formula  symmetry  system  functional  remark  result
amorphous SiO2 with 4.1 OH per nm²  -  reaction O-H* + MoO2Cl2 → O-MoO2Cl* + HCl at a full inhibitor layer of acetic acid (bound by AcOH + OH* → C2H3O2* + H2O; 3.4 per nm²), less one molecule per cell,, 1.45 nm² cell  r²SCAN+rVV10  an unconfirmed saddle; one patch of a glass that a learned potential made; the slab has a lower form  Bader charge of the reacting O atom at the transition state -1.43 e; Bader charge of the reacting H atom at the transition state 0.52 e; Bader charge of the reacting Mo atom at the transition state 2.61 e; Bader charge of the reacting Cl atom at the transition state -0.57 e
one Fe atom on free-standing monolayer h-BN with a Stone-Wales defect  -  where it lands from below  r²SCAN+rVV10  this method missed its lab check; the atom heals the defect  atom height above the monolayer mid-plane -1.87 Å
aqueous equilibrium [Sb(OH)4]⁻ + C6H6O2 ⇌ [Sb(C6H4O2)(OH)2]⁻ + 2 H2O  -  ligand, in any protonation state: catecholate  LC-ωPBE-D3(BJ)/SMD//B3LYP-D4 with no outer waters  not checked against measurements, and ωB97M-V/SMD's mean absolute error on binding constants is 8.1 log units  common logarithm of the reaction equilibrium constant at 25 °C 10.3
CuAu-ordered GaAlAs2  P-4m2  Bi on Ga's site, an ordered alloy  HSE06 hybrid DFT  -  most positive stable charge 2 e; lowest stable defect charge state 0.00 e
an isolated pair of neutral Ga and Cs atoms  -  lowest electronic state found, classical scattering by the repulsive part of the potential, by centre-of-mass energy  scalar-relativistic r²SCAN  not checked against measurements  diffusion cross section at 100 eV 4.93 Å²; diffusion cross section at 300 eV 3.01 Å²; diffusion cross section at 1000 eV 1.67 Å²; diffusion cross section at 3000 eV 0.877 Å²
gaseous HfF3(NH3)  -  name: amminetrifluorohafnium  binary-encounter-Bethe (BEB) theory on Hartree-Fock orbitals with an ωB97M-V threshold  not checked against measurements; Hartree-Fock's electronic state may differ from DFT's  kiz (Maxwellian, Te = 2 eV) 5.6e-16 m³/s; kiz (Maxwellian, Te = 3 eV) 2.6e-15 m³/s; kiz (Maxwellian, Te = 5 eV) 1.2e-14 m³/s; kiz (Maxwellian, Te = 10 eV) 5.5e-14 m³/s
gas-phase addition of SiH4 to WOF4 to form W(SiH3)(OH)F4  -  -  transition-state theory with Eckart tunneling on r²SCAN-D4//ωB97X-D3(BJ)  not checked against measurements; may be far slower at low pressure  log10 k at 100 °C (high-pressure limit, k in cm³ molecule⁻¹ s⁻¹) -39.4; log10 k at 200 °C (high-pressure limit, k in cm³ molecule⁻¹ s⁻¹) -33.9; log10 k at 300 °C (high-pressure limit, k in cm³ molecule⁻¹ s⁻¹) -30.2; log10 k at 400 °C (high-pressure limit, k in cm³ molecule⁻¹ s⁻¹) -27.5
cyclo-C(CF3)CHC(CF3)OSiO adsorbed on Ir(211)  -  -  RPBE//rev-vdW-DF2  the same calculation in rev-vdW-DF2 missed its lab check  ΔEf (references: HF(g), CH4(g), H2O(g), SiH4(g), H2(g)) 8.60 eV